DFT results

crystal & space group & system & measured & method & remark & result \\
\hline
gallium monoarsenide (GaAs) & - & uniaxial strain ∥ [110]: +1.6% & - & SevenNet-0 (machine-learned potential) & - & lowest optical phonon at the zone centre (negative if imaginary) 214.4 cm⁻¹ \\
CdO$_6$Si$_2$Sn & C2/c & - & - & DFT-PBEsol & - & lowest optical phonon at the zone centre (negative if imaginary) 61.33 cm⁻¹; mean electronic relative permittivity 3.987; long-wavelength refractive index (mean over directions) 1.997 \\
Cu$_2$NiPt & R3m & - & - & MACE-MPA-0 (machine-learned potential) & - & lowest optical phonon at the zone centre (negative if imaginary) 67.40 cm⁻¹ \\
AlB2-type YB2 & P6/mmm & +1.6% biaxial strain in the (0001) plane & - & DFT-PBE & - & lowest optical phonon at the zone centre (negative if imaginary) 344.9 cm⁻¹ \\
half-Heusler titanium nickel stannide & - & - & - & SCAN & - & lowest optical phonon at the zone centre (negative if imaginary) 230.0 cm⁻¹ \\
PbSn & R$\bar{3}$m & +3% biaxial strain in (10$\bar{1}$0), no Poisson relaxation & - & MACE-MPA-0 (machine-learned potential) & - & lowest optical phonon at the zone centre (negative if imaginary) 29.27 cm⁻¹ \\
elemental silicon-III & - & - & - & DFT-PBEsol & - & lowest optical phonon at the zone centre (negative if imaginary) 148.5 cm⁻¹ \\
PPb$_4$ & I4/mmm & - & - & PET-MAD-S 1.6 (machine-learned potential) & - & lowest optical phonon at the zone centre (negative if imaginary) -37.10 cm⁻¹ \\
NiRu$_2$Zn & P4/mmm & - & - & MACE-MPA-0 (machine-learned potential) & - & lowest optical phonon at the zone centre (negative if imaginary) 56.47 cm⁻¹ \\
AlO$_3$Sc & C2/m & - & - & MACE-MPA-0 (machine-learned potential) & - & lowest optical phonon at the zone centre (negative if imaginary) 117.2 cm⁻¹ \\
AlN$_2$Y & R$\bar{3}$m & - & - & DFT-PBEsol & - & lowest optical phonon at the zone centre (negative if imaginary) 168.1 cm⁻¹; mean electronic relative permittivity 8.208; long-wavelength refractive index (mean over directions) 2.865; birefringence (extraordinary less ordinary index) 0.059 \\
Hg$_2$Pt & P4/mmm & uniaxially strained by +3% along [110], zero transverse strain & - & DFT-PBEsol & - & lowest optical phonon at the zone centre (negative if imaginary) 50.89 cm⁻¹ \\
Au$_2$Sr & P6/mmm & - & - & DFT (r2SCAN) & - & lowest optical phonon at the zone centre (negative if imaginary) 49.84 cm⁻¹ \\
copper monoxide (CuO) & P6$_3$mc & - & - & SevenNet-l3i5 (machine-learned potential) & doubtful: it relaxed to a cell whose proportions differ from the given one's by over 8% & lowest optical phonon at the zone centre (negative if imaginary) 50.05 cm⁻¹ \\
Ge$_3$Ru$_6$Si$_3$Ti & P3m1 & - & - & MACE-MPA-0 (machine-learned potential) & - & lowest optical phonon at the zone centre (negative if imaginary) -129.2 cm⁻¹ \\
AgClInP & P$\bar{6}$m2 & - & - & SevenNet-0 (machine-learned potential) & - & lowest optical phonon at the zone centre (negative if imaginary) -46.10 cm⁻¹ \\
Ta2O5 & Cmmm & +2% uniaxial strain along [010], other dimensions held & unstrained Ta2O5 (phase not stated): electronic permittivity = 4.84 (refractive index squared), refractive index = 2.24 (single crystal, at 514.5 nm) & DFT-PBE & - & lowest optical phonon at the zone centre (negative if imaginary) 22.62 cm⁻¹; mean electronic relative permittivity 5.459; long-wavelength refractive index (mean over directions) 2.336 \\
ClCr$_2$P & P$\bar{4}$m2 & - & - & DFT-PBE & - & lowest optical phonon at the zone centre (negative if imaginary) 65.78 cm⁻¹ \\
BiCu$_6$Ga & P$\bar{6}$m2 & - & - & PET-OMat-S (machine-learned potential) & - & lowest optical phonon at the zone centre (negative if imaginary) 58.60 cm⁻¹ \\
niobium(IV) telluride (NbTe$_2$) & - & isolated sheet & - & DFT-PBEsol & - & lowest optical phonon at the zone centre (negative if imaginary) 92.63 cm⁻¹ \\
tantalum(IV) telluride (TaTe$_2$) & - & isolated sheet, in-plane ε$_{xx}$ = ε$_{yy}$ = +3% & - & DFT (LDA) & - & lowest optical phonon at the zone centre (negative if imaginary) 94.91 cm⁻¹ \\
AgNaSe & P4/nmm & +1.5% biaxial strain parallel to (001) & - & MACE-MPA-0 (machine-learned potential) & - & lowest optical phonon at the zone centre (negative if imaginary) 58.83 cm⁻¹ \\
Cs2AgSbCl6 double perovskite & Fm-3m & - & - & DFT-PBEsol & - & lowest optical phonon at the zone centre (negative if imaginary) 18.60 cm⁻¹; mean electronic relative permittivity 4.845; long-wavelength refractive index (mean over directions) 2.201; birefringence (extraordinary less ordinary index) 0.000 \\
CdI2-type platinum(IV) selenide & - & applied [1$\bar{1}$00]–[0001] shear of +0.75% & - & PBE+D3(BJ) & - & lowest optical phonon at the zone centre (negative if imaginary) 160.0 cm⁻¹ \\
Hf$_2$In$_2$O$_7$ & C2/m & - & - & DFT-PBEsol & - & lowest optical phonon at the zone centre (negative if imaginary) 27.92 cm⁻¹ \\
ilmenite-type MgSnO3 & R-3 & - & - & DFT (LDA) & - & lowest optical phonon at the zone centre (negative if imaginary) 158.8 cm⁻¹; mean electronic relative permittivity 3.808; long-wavelength refractive index (mean over directions) 1.951; birefringence (extraordinary less ordinary index) -0.091 \\
CoPt3Si8 & Cmmm & - & - & MACE-MPA-0 (machine-learned potential) & - & lowest optical phonon at the zone centre (negative if imaginary) 43.80 cm⁻¹ \\
AgCoGe$_2$La & I$\bar{4}$m2 & - & - & PET-OMat-S (machine-learned potential) & - & lowest optical phonon at the zone centre (negative if imaginary) 82.30 cm⁻¹ \\
GeSi2 & Imm2 & - & - & AM05 & - & lowest optical phonon at the zone centre (negative if imaginary) 99.30 cm⁻¹ \\
Al$_3$PSb$_2$ & I$\bar{4}$m2 & - & - & SevenNet-0 (machine-learned potential) & - & lowest optical phonon at the zone centre (negative if imaginary) 58.09 cm⁻¹ \\
In2AlSb3 & I-4m2 & - & - & DFT (r2SCAN) & - & lowest optical phonon at the zone centre (negative if imaginary) 41.78 cm⁻¹ \\
NiP$_4$Si$_3$ & I$\bar{4}$2m & - & - & DFT (r2SCAN) & - & lowest optical phonon at the zone centre (negative if imaginary) 149.6 cm⁻¹ \\